Computed values

According to DD-PBE0 on HSE06 geometries, the (V_O + V_O) complex in C-type yttrium oxide (charge -1, spin 1/2, about C2 symmetry, nucleus: Y with 5 O at 2.28 to 2.31 Å, 3.96 Å from the atom with the most spin, mean of 2 alike) has a net spin on the atom (in its Voronoi cell) of 0.101 electrons. According to DFT-LDA, AlN (wurtzite), Lu content 33.3% of cation sites ((0001) layer biaxially strained by 0%, one quasi-random Al32Lu16N48 structure, one polar domain) (remark: not checked against measurements) has a piezoelectric constant e33 of 2.35 C/m², a piezoelectric constant e31 of -0.77 C/m², a piezoelectric constant e15 of -0.32 C/m² and a piezoelectric constant e31,f of a clamped film of -2.22 C/m². At the rev-vdW-DF2 level, SiCl2CH3 adsorbed on Ni(111) (remark: this method missed its lab check) shows a formation energy (against CH4(g), SiH4(g), HCl(g) and H2(g)) of -2.91 eV. According to harmonic transition-state theory on optB88-vdW//rev-vdW-DF2, CH3OH* dissociation into CH3* and OH* on Rh(111) with 6.0 preadsorbed CO per nm² (surface cell area 1.01 nm²) (remark: the same calculation in rev-vdW-DF2 missed its lab check on clean surfaces' barriers) has a log10 of the forward rate constant in s⁻¹ (200 °C) of -4.0, a log10 of the forward rate constant in s⁻¹ (300 °C) of -1.1, a log10 of the forward rate constant in s⁻¹ (400 °C) of 0.9, a log10 of the backward rate constant in s⁻¹ (300 °C, per site at unit coverages) of -0.5 and a log10 of the reaction probability per collision from the gas (300 °C, if the layer doesn't block it) of -8.5. At the transition-state theory on HSE06-D3(BJ)//r2SCAN+rVV10 level, H2O adsorbed on a full inhibitor layer of 3-hexyne (bound by hexyne + H* → C6H11*; 2.5 per nm²) on amorphous HfO2 with 6.7 OH per nm² (1.19 nm² cell) (remark: r2SCAN+rVV10 missed its lab check on layers' densities and losses; one patch of a glass that a learned potential made) shows a Arrhenius activation energy of molecular desorption (250 °C) of 0.78 eV, a log10 of the rate constant of molecular desorption in s⁻¹ (150 °C) of 7.3, a log10 of the rate constant of molecular desorption in s⁻¹ (250 °C) of 9.0, a log10 of the rate constant of molecular desorption in s⁻¹ (350 °C) of 10.2 and a log10 of the rate constant of molecular desorption in s⁻¹ (450 °C) of 11.1. According to PBEsol ΔSCF on r2SCAN+rVV10 geometries, an N atom (bonded to 2 C and Hf) of intact adsorbed HfCp(NMe2)3 on bare Si(100), with buckled dimers (p(2×2)) (coverage 0.85 per nm²) (remark: not checked against measurements; partly dissociated, with a bond stretched by over 18%) has a core-level N 1s binding-energy shift (relative to N bonded to 2 C and Hf in gaseous HfCp(NMe2)3) of 0.27 eV. According to DFT-LDA, AlN (wurtzite), B content 16.7% of all cation sites, B in alternate (0001) layers only (no applied stress or strain, Al40B8N48 cell, mono-domain) (remark: not checked against measurements) has an elastic constant C11 of 385 GPa, an elastic constant C12 of 134 GPa, an elastic constant C13 of 120 GPa, an elastic constant C33 of 401 GPa and an elastic constant C44 of 123 GPa. According to r²SCAN, Bi on Zr's site in HfZrO4 (space group P-1) (an ordered alloy) has a distance from the Bi atom to its nearest neighbour, O (charge +1) of 2.09 Å and a displacement of the Bi atom from the lattice site (charge +1) of 0.04 Å. According to r²SCAN, an O atom (bonded to 3 In and 1 Zn; 2.70 Å from the defect) at an O vacancy holding two H (charge 0; as two H on metals; the missing O was bonded to 3 In and 1 Zn; nearest metals In at 2.1 Å, In at 2.2 Å, Zn at 2.3 Å, In at 3.1 Å and In at 3.2 Å) in amorphous phase of In-Ga-Zn-O with 10:1:1 cation stoichiometry (remark: not checked against measurements; a learned potential made the glass; with the core hole its sign may differ) has an initial-state O 1s binding-energy shift (relative to its element's mean in the defect-free film) of -0.10 eV and an initial-state O 1s binding-energy shift (relative to the same atom without the defect) of 0.11 eV. At the r2SCAN+rVV10 level, WF6 on clean In0.5Ga0.5As(110) (intact molecule, surface coverage 0.69 nm^-2) (remark: the alloy is an ordered stand-in) shows a deformation energy of the surface of 0.29 eV, a deformation energy of the adsorbate of 1.46 eV, an interaction energy of the deformed adsorbate and surface of -2.46 eV and a nonlocal dispersion term of the adsorption energy of -0.36 eV. According to BEEF-vdW on rescaled rev-vdW-DF2 geometries, outward migration of carbon at Nb(110) (1.6 × 10¹⁴ C atoms/cm², migration from the most favorable site 2.15–4.3 Å deep to the most favorable one no deeper than 2.15 Å) has an overall barrier (without zero-point energy) of 1.71 eV. At the LAK on r2SCAN geometries level, an In atom (bonded to 6 O; 3.96 Å from the defect) at an O vacancy (charge +2; the missing O was bonded to 1 In, 1 Ga and 1 Zn; nearest metals In at 2.2 Å, Zn at 2.3 Å, Ga at 2.8 Å, Zn at 3.1 Å and Zn at 3.4 Å) in amorphous phase of In-Ga-Zn-O with 1:1:4 cation stoichiometry (remark: such values missed their lab check, which had only other elements; a learned potential made the glass) shows a quadrupole coupling C_Q of ¹¹⁵In of 151 MHz. According to r²SCAN, Cs5Cd2Tl11 (space group Amm2) (r2SCAN structure, axes a < c < b) has a ballistic conductance per area (across the (001) plane) of 0.0281 ×10¹⁵ S/m², a ballistic conductance per area (across the (100) plane) of 0.221 ×10¹⁵ S/m², a ballistic conductance per area (across the (010) plane) of 0.0397 ×10¹⁵ S/m², a ballistic conductance per area (across the (110) plane) of 0.211 ×10¹⁵ S/m², a ballistic conductance per area (across the (101) plane) of 0.204 ×10¹⁵ S/m² and a ballistic conductance per area (across the (011) plane) of 0.0334 ×10¹⁵ S/m². At the r2SCAN-D4/SMD//B3LYP-D4 with no outer waters level, C3H4N2 binding to [Au(H2O)4]³⁺ in water (giving [Au(C3H4N2)(H2O)3]³⁺ + H2O) (ligand, in any protonation state: imidazole) (remark: the same calculation in ωB97M-V/SMD missed its lab check; the method's mean absolute error on like measurements is 8.8 log units) shows a log10 of the binding constant at 25 °C of 20.8. According to HSE, interstitial Mg in bixbyite In2O3 (space group Ia-3) has a distance from the Mg atom to its nearest neighbour, O (charge +2) of 2.10 Å. According to HSE06 on r2SCAN geometries, an O atom (bonded to 1 In and 3 Zn at 1.90 to 2.37 Å) in amorphous InZnO_x (In/Zn = 1/2) (quenched, defect-free, sample ID 2) (remark: such values missed their lab check; a learned potential made the glass) has a quadrupole coupling C_Q of ¹⁷O of -3.03 MHz. According to HISS, V_N defect in the interface region of Si3N4 on Si(001) (2.3 Å deep in amorphous Si3N4 measured from interface 2, site bonded to 3 Si atoms, Fermi level at the VBM of Si, N2 molecules as reservoir) (remark: one site in one model; includes a wider rearrangement of the stack; not checked against measurements) has a formation energy (charge +1) of 3.00 eV. According to rev-vdW-DF2, the reaction Al(CH3)2F* → Al(CH3)F* + CH3* on Al-terminated RuAl(100) (remark: this method puts whole depositions too far uphill) has a reaction energy (each species adsorbed separately) of 0.50 eV. At the a collision-limit estimate on PBE0-D3(BJ) level, the gas-phase reaction Ta(OtBu)5 → Ta(OtBu)4 + OtBu (remark: not checked against measurements) shows a log10 of an upper bound on the high-pressure rate constant in s⁻¹ (200 °C) of -21.9, a log10 of an upper bound on the high-pressure rate constant in s⁻¹ (300 °C) of -14.2 and a log10 of an upper bound on the high-pressure rate constant in s⁻¹ (400 °C) of -8.8. At the GGA-PBEsol level, anatase TiO2 co-doped with 2 La substituting for Ti and 2 interstitial Li per 8 formula units (lowest-energy configuration found, zero stress) (remark: the same calculation in r2SCAN+rVV10 missed its lab check; the anatase cell is partly reconstructed; these methods wrongly put other TiO2 phases below rutile) shows an energy relative to the rutile phase of -163.9 meV per formula unit. According to rev-vdW-DF2, H2* + Cl* → HCl* + H* on the silicon-terminated (111) surface of CoSi2 (remark: not checked against measurements) has a reaction energy (each species adsorbed separately) of 0.42 eV. According to r²SCAN, oxygen interstitial defect in a-Ga-Zn-O, Ga/Zn = 1/5 (peroxide configuration when the defect charge is 0, one O coordinated to Zn at 2.03 and 2.04 Å, the other to Zn at 1.90 and 2.16 Å, Fermi energy at the conduction band edge, relative to ½O2) (remark: a learned potential made the glass; not checked against measurements, and a related check on crystals missed; a single hole may be bound too weakly; one site in one model) has a formation energy (charge -1) of -0.52 eV. According to r2SCAN+rVV10//rev-vdW-DF2, H loss from adsorbed C2H2 to give CHC* and H* on Al/Ni-terminated NiAl(110) with 12.8 atoms/nm² of predeposited Al (surface cell area 0.94 nm²) (remark: the same calculation in rev-vdW-DF2 missed its lab check on clean surfaces' barriers; an adsorbed state may be short-lived; the barrier may be too high, as the path starts above the reactants' lowest state) has a reverse activation barrier from the separately adsorbed products of 0.67 eV. According to ωB97M-V//PBE0-D3(BJ), the gas-phase reaction Si(NMe2)3(OiPr) → Si(NMe2)3(OH) + propene (remark: not checked against measurements) has a reaction enthalpy at 298 K of 67.5 kJ/mol, a Gibbs energy of reaction at 298 K and 1 bar of 10 kJ/mol, a Gibbs energy of reaction at 500 K and 1 bar of -31 kJ/mol and a Gibbs energy of reaction at 700 K and 1 bar of -72 kJ/mol.